Compound & Space group & Case & Theory & Remark & Result \\
\hline
Mg5CaSe6 & C2/m, No. 12 & - & PBEsol & - & hole mass (harmonic mean over directions) 0.356 m_e; shear modulus (Hill average) 40.46 GPa; Young's modulus (Hill average) 99.65 GPa; Poisson's ratio (Hill average) 0.232; longitudinal speed of sound in a polycrystal 5.269 km/s \\
K2CdGeSe4 & I-42m & - & LDA & - & hole mass (harmonic mean over directions) 0.908 m_e \\
GaLa2Ag3O6 & C2/m, No. 12 & - & r2SCAN & - & hole mass (harmonic mean over directions) 1.548 m_e \\
BiSnSbTe4 & P2/m, No. 10 & sheet, 1 layer & r2SCAN+rVV10 & doubtful & hole mass (harmonic mean over directions) 0.172 m_e \\
BaAgI3 & C2/m & - & r2SCAN+D4 & - & hole mass (harmonic mean over directions) 0.683 m_e \\
Ca2In2S5 & P-3m1 & sheet, 1 layer & mTASK & - & hole mass (harmonic mean over directions) 0.650 m_e \\
ZrTeS4 & C2/m & - & MS-B86bl & - & hole mass (harmonic mean over directions) 0.317 m_e \\
SrMnTeO6 & P312 & - & BEEF-vdW & - & hole mass (harmonic mean over directions) 3.265 m_e; largest spin moment on one atom 2.708 μB \\
Ag4Cl2IBr & I-4, No. 82 & - & r2SCAN & - & hole mass (harmonic mean over directions) 0.816 m_e; shear modulus (Hill average) 2.17 GPa; Young's modulus (Hill average) 6.38 GPa; highest zone-centre vibration of the computed cell 188.9 cm⁻¹; energy of mixing from Ag2ClBr and Ag2ClI in the I-42d structure -0.167 meV/atom; Poisson's ratio (Hill average) 0.468 \\
Mg2SiGeP2As2 & C2 & - & MGGAC & - & hole mass (harmonic mean over directions) 0.374 m_e \\
CaOBr & C2/m, No. 12 & sheet, 1 layer & r2SCAN & doubtful & hole mass (harmonic mean over directions) 0.905 m_e \\
ScNaCs2H6 & Fm-3m, No. 225 & - & rSCAN & - & hole mass (harmonic mean over directions) 1.698 m_e \\